[PBE0-D3(BJ)//ωB97X-D3(BJ)] electron-impact ion-pair formation from gas-phase GaF2(OH) yielding GaF2⁺ and OH⁻ (remark: not checked against measurements): 0 K thermochemical threshold energy = 11.79 eV
[r2SCAN-D4//ωB97X-D3(BJ)] the gas-phase dissociative ionization e⁻ + RhH(PF3)3 → Rh(PF3)3⁺ + H + 2 e⁻ (remark: not checked against measurements): 0 K thermochemical threshold energy = 10.47 eV
[CCSD(T)//ωB97X-D3(BJ)] gas-phase dissociative ionization e⁻ + AlMe(SMe) → AlMe + SMe⁺ + 2 e⁻ (remark: not checked against measurements): 0 K thermochemical threshold energy = 11.50 eV
[PBE0-D3(BJ)//ωB97X-D3(BJ)] the gas-phase dissociative electron attachment e⁻ + Nb(NtBu)Cl2 → Nb(NtBu)Cl⁻ + Cl (remark: not checked against measurements; a ground state's spin is unsure): 0 K thermochemical threshold energy = 3.46 eV
[CCSD(T)//ωB97X-D3(BJ)] the gas-phase dissociative ionization e⁻ + AlHBr2 → AlHBr + Br⁺ + 2 e⁻ (remark: not checked against measurements): 0 K thermochemical threshold energy = 15.99 eV
[ωB97M-V//ωB97X-D3(BJ)] the gas-phase dissociative ionization e⁻ + Sn(vinyl)3 → Sn(vinyl)2⁺ + C2H3 + 2 e⁻ (remark: not checked against measurements): 0 K thermochemical threshold energy = 9.58 eV
[ωB97M-V//ωB97X-D3(BJ)] ionizing electron–FeBr(CO)4 collision in the gas phase that yields the FeBr(CO)3 cation, a neutral CO fragment and 2 free electrons (remark: not checked against measurements; far from the other functionals): 0 K thermochemical threshold energy = 8.35 eV
[ωB97M-V//ωB97X-D3(BJ)] gas-phase dissociative ionization e⁻ + BF3(NCMe) → BF2(NCMe)⁺ + F + 2 e⁻, NCMe: acetonitrile (remark: not checked against measurements): 0 K thermochemical threshold energy = 12.25 eV
[ωB97M-V//ωB97X-D3(BJ)] gas-phase dissociative electron attachment e⁻ + TiCp2Me2 → TiCp2Me⁻ + CH3 (remark: not checked against measurements): 0 K thermochemical threshold energy = 1.27 eV
[CCSD(T)//ωB97X-D3(BJ)] the gas-phase ion-pair formation e⁻ + Al(nPr)Cl → Al(nPr)⁺ + Cl⁻ + e⁻ (remark: not checked against measurements): 0 K thermochemical threshold energy = 7.55 eV
[ωB97M-V//ωB97X-D3(BJ)] the gas-phase dissociative electron attachment e⁻ + ZrHCl3 → ZrCl3⁻ + H (remark: not checked against measurements; a ground state's spin is unsure): 0 K thermochemical threshold energy = 1.49 eV
[B2GP-PLYP-D3(BJ)//ωB97X-D3(BJ)] the gas-phase dissociative electron attachment e⁻ + InMe2(CH2SiMe3) → InMe2 + CH2SiMe3⁻ (remark: not checked against measurements): 0 K thermochemical threshold energy = 1.99 eV
[r2SCAN-D4//ωB97X-D3(BJ)] the gas-phase dissociative electron attachment e⁻ + MoOS → MoO⁻ + S (remark: not checked against measurements; a ground state's spin is unsure): 0 K thermochemical threshold energy = 4.03 eV
[PBE0-D3(BJ)//ωB97X-D3(BJ)] gas-phase dissociative ionization e⁻ + Ti(NH2)(NMe2)2 → Ti(NMe2)2⁺ + NH2 + 2 e⁻ (remark: not checked against measurements): 0 K thermochemical threshold energy = 9.71 eV
[CCSD(T)//ωB97X-D3(BJ)] reaction RuHF2(g) + e⁻ → RuHF⁺(g) + F⁻(g) + e⁻ (remark: not checked against measurements): 0 K thermochemical threshold energy = 10.43 eV
[PBE0-D3(BJ)//ωB97X-D3(BJ)] reaction ZnFCl(g) + e⁻ → ZnCl⁺(g) + F(g) + 2e⁻ (remark: not checked against measurements): 0 K thermochemical threshold energy = 13.96 eV